| Compound | Case | Theory | Remark | Result |
|---|---|---|---|---|
| aqueous oxidation of the Si-Si bond of SiH2-SiH2 in the ring SiH2(SiH2)4 (a cluster model of amorphous silicon) by H2O2 | stepwise oxidation mechanism, 3 additional explicit waters, etchant concentration 1 mol/L | r²SCAN-D4/SMD//B3LYP-D4 | this method missed its lab check | reactant-complex free energy at 25 °C, referenced to the free reactants 29.5 kJ mol⁻¹; ΔG_IM relative to the sum of the isolated reactants (adduct intermediate, T = 25 °C) 83.3 kJ mol⁻¹; Gibbs energy at 25 °C of the second activated complex (formation of Si–O, scission of Si–Si and O–O, transfer of hydrogen) taking the separated reactants as zero 84.8 kJ mol⁻¹; Gibbs free energy of the product complex relative to the separated reactants at 25 °C -454.4 kJ mol⁻¹ |
| wet-etch step in which HCl in water breaks the Ti-O bond of the TiO2 cluster model Ti(OH)3-OTi(OH)3 | 3 more waters included explicitly, 1 mol dm⁻³ etchant with its components already associated, metal first takes up the new ligand | PBE0-D3(BJ)/SMD//B3LYP-D4 | this method missed its lab check; includes the metal's uptake of water; the metal may hold too few waters; forms with a further bridge, which can be much lower, were left out | reactant-complex free energy at 25 °C, referenced to the free reactants -26.6 kJ mol⁻¹; Gibbs free energy of the first transition state (Ti-Cl bond formation) relative to the separated reactants at 25 °C -7.2 kJ mol⁻¹; Gibbs energy with respect to the infinitely separated reactants of the intermediate with the bond intact and a new group other than water coordinated to the metal at 25 °C -3.8 kJ mol⁻¹; ΔG‡(TS2) with respect to the separated reactants for Ti–O bond scission at 25 °C 32.7 kJ mol⁻¹; Gibbs free energy of the product complex relative to the separated reactants at 25 °C 15.7 kJ mol⁻¹ |